First-principles data

r2SCAN run on tetragonal Ru3FeLa4As4O4 (P-4m2) finished: density of states at the Fermi level = 0.15 per eV per atom
r2SCAN run on triclinic Ga3InRh (P1) finished: density of states at the Fermi level = 0.30 per eV per atom
r2SCAN run on monoclinic Zn2RuSc8 (C2/m) finished: density of states at the Fermi level = 0.55 per eV per atom
r2SCAN run on triclinic Al13Mo2 (P-1) finished: density of states at the Fermi level = 0.24 per eV per atom
r2SCAN run on cubic USc3Ba4O12 (Im-3m) finished: density of states at the Fermi level = 0.67 per eV per atom
r2SCAN+rVV10 run on triclinic Ag4Br5Cl2 (P-1) finished: density of states at the Fermi level = 0.46 per eV per atom
r2SCAN run on monoclinic MoW5 (C2/m) finished: density of states at the Fermi level = 0.39 per eV per atom
r2SCAN run on Ca2LaIn3 (Cmmm) finished: density of states at the Fermi level = 0.43 per eV per atom
r2SCAN run on Th8Al4H11 (P-42m) finished: density of states at the Fermi level = 0.27 per eV per atom
r2SCAN run on tetragonal Sn2La4As (I-42d) finished: density of states at the Fermi level = 0.76 per eV per atom
r2SCAN run on tetragonal ordered SrMg0.5Zn3.5 (P-4m2) finished: density of states at the Fermi level = 0.51 per eV per atom
r2SCAN+rVV10 run on KFeP (P4/nmm) finished: density of states at the Fermi level = 0.56 per eV per atom